First-principles data

Fe₂In (No. 164) (cell parameters taken from Fe₂Al) was studied in r2SCAN, where its density of electronic states g(E) within roughly 0.2 eV on either side of the Fermi level equals 0.334 states/eV per atom, its Fermi-surface average of vF equals 6.585 10⁵ m/s, its near-EF spin polarization equals 0.15 %, its GH equals 99.20 GPa, its E_Hill equals 266.5 GPa and its second-order elastic constant C11 equals 469.4 GPa.
Within MACE-MPA-0 (machine-learned potential), ZrMoSn₂S₈ (No. 12) is found to have a lowest Γ-point phonon frequency excluding acoustic modes (imaginary reported as negative) of -26.41 1/cm.
Pd₂BiTe (No. 187) was studied in rVV10, where its mean atomic volume equals 23 Å3/atom.
EuPd₅ (No. 191) was studied in PBEsol, where its length of lattice vector a equals 5.287 Å, its c-axis lattice parameter equals 4.379 Å, its density equals 10.72 g/cm3, its average nearest-neighbor distance ⟨dNN⟩ equals 2.720 Å, its minimum distance from Pd to its nearest neighbors equals 2.643 Å and its longest center-to-vertex distance in the Pd coordination polyhedron equals 2.669 Å.
Mg₃S₂Te (No. 164) was studied in PBEsol, where its mean atomic volume equals 20 Å3/atom.
Sc₃Hf₂N₄ (No. 166) was studied in PET-OMAD-S (machine-learned potential), where its second-order elastic constant C44 equals 53.04 GPa, its ν_VRH equals 0.275, its longitudinal sound velocity vl (polycrystalline) equals 5.955 km s⁻¹, its polycrystalline transverse sound velocity equals 3.315 km s⁻¹ and its Debye temperature from elastic wave velocities equals 472.5 K.
cadmoselite (cadmium selenide) (+2.4% [1-100] uniaxial strain, lateral dimensions fixed) was studied in PBEsol, where its hole effective mass mh* harmonically averaged over directions equals 0.164 m₀, its energy difference ΔE with respect to the unstrained lattice equals 3.629 meV/atom and its applied uniaxial stress (σ > 0 for tension) equals 1.707 GPa. In the lab, unstrained CdSe (P63mc) shows a hole mass of 0.6 m_e.
Within PBEsol, Cd₃SeTe₂ (No. 119) (cell parameters taken from Hg₃SeTe₂) is found to have a computed band gap of 0.4 eV.
Within HSE06, CdZn₅Te₆ (No. 156) is found to have a computed smallest valence-to-conduction band gap at the same k-point of 1.875 eV.
InGa₄As₃Sb₂ (No. 160) was studied in PBEsol, where its mean atomic volume equals 26 Å3/atom.
NbCrW (P-4m2) was studied in PET-OMat-S (machine-learned potential) (remark: without LO-TO splitting), where its highest optical phonon frequency at Γ equals 354 1/cm.
Ga₂AlN₂P (No. 44) was studied in LDA, where its lowest Γ-point phonon frequency excluding acoustic modes (imaginary reported as negative) equals 150.7 1/cm.
Sc2S3 (Fddd) (+2.4% biaxial strain in the (001) plane) was studied in r2SCAN (remark: doubtful), where its electron band mass equals 0.53 m₀.
Within MS-PBEl, Co₅Al (No. 189) (+2% biaxial strain parallel to (0001)) is found to have a density of electronic states g(E) within roughly 0.2 eV on either side of the Fermi level of 0.784 states/eV per atom, a near-EF spin polarization of -55.71 % and a largest local magnetic moment (spin contribution) of 1.677 Bohr magnetons.
Within MACE-MPA-0 (machine-learned potential), Hf₂ZrVN₄ (No. 47) (under 12 GPa pressure) is found to have a mean atomic volume of 11 Å3/atom.
VWSi₂C₄ (No. 156) (cell parameters taken from NbWSi₂C₄) was studied in r2SCAN, where its average nearest-neighbor distance ⟨dNN⟩ equals 1.945 Å and its average V-site bond length (4 nearest neighbors) equals 1.980 Å.